First-principles data

formula, case, functional, remark, "E_seg at the most favorable segregation site, relative to a substitutional site in bulk Mo (negative if bound) [eV]"
Al at the Σ3 (112)[1-10] symmetric tilt grain boundary in bcc Mo, one solute atom per 0.73 nm², r2SCAN, this method missed its lab check, -0.03